DFT results

We ran EAM (force field) on FePdNi₆ (P4/mmm) ((001)-plane biaxial strain: +3%) and found that its energy relative to the unstrained structure is 7.762 meV atom⁻¹ and its average of the two in-plane principal stresses (tension taken as positive) is 3.065 GPa.
When Ta₂WMo₂C₅ (P3m1) is calculated with GGA-PBE, the computed energy gap is 0.00 eV.
We ran GW (G0W0 from PBEsol) on Li₂TaNbO₆ (Amm2) ((100)-plane biaxial strain: +3%) and found that its computed direct band gap is 5.827 eV.
When NbSTe (P3̄m1) (ordering with P3m1 symmetry, 25% of pairs unlike) is calculated with PBE+D3(BJ), the E_form is -0.80 eV/atom.
When YSc₂InN₄ (R3m) ((0001)-plane biaxial strain: +0.75%) is calculated with GGA-PBE, the lattice strain Δd/d0 of the (0001) planes is -0.377 %.
When WIr (P4/mmm) is calculated with PET-MAD-S 1.6 (machine-learned potential), the E_form is -0.25 eV/atom.
We ran GGA-PBEsol on Ir2CoAl3 (C2/m) (-1.2% uniaxial strain along [010]) and found that its maximum distance from Al to its first-shell neighbors is 3.060 Å and its ⟨ε⊥⟩ is 0.411 %.
When hexagonal La2O3 (P-3m1) (at 9 GPa) is calculated with GGA-PBEsol, the static dielectric constant ε0 is 20.9. In experiments on La2O3 (hexagonal, P-3m1) at ambient pressure, the static permittivity is 30.
We ran rev-vdW-DF2 on SnReSTe₃ (P3m1) and found that its average volume per atom is 24.9 A^3/atom.
We ran revTPSS on SnGeSi₂O₈ (Immm) (remark: doubtful: it includes the strain energy of another functional's geometry) and found that its E_form is -2.15 eV/atom.
When lead chloride (P4₂/mnm) is calculated with r²SCAN, the effective mass of electrons is 0.63 m_0.
We ran SevenNet-0+D3(BJ) (machine-learned potential) on Al₄Se₃S (P3m1) and found that its average volume per atom is 24.0 A^3/atom.
When Sn₂Ge₂SeTe₃ (Cm) ([001] axis strained uniaxially by +1.5%) is calculated with GLLB-SC, the computed energy gap is 0.40 eV.
We ran GGA-PBE on BiAlO3 (R3m) (-3% biaxial strain in the (0001) plane, other dimensions held) and found that its mean nearest-neighbour distance is 1.942 Å, its d_min(Al–first shell) is 1.851 Å and its maximum distance from Al to its first-shell neighbors is 1.947 Å.
We ran GGA-PBE on Nb₅N₆ (P6₃/mcm) (+2% biaxial strain in (112̄0), no Poisson relaxation) and found that its density of states N(E) averaged over approximately EF ± 0.4 eV is 0.301 states/eV per atom.
We ran r²SCAN on zirconium silicate (P2) (remark: doubtful: it includes the strain energy of another functional's geometry) and found that its E_form is -3.25 eV/atom. Experimentally, ZrSiO4 (phase not stated) has a formation enthalpy of -2033.4 kJ/mol (298 K).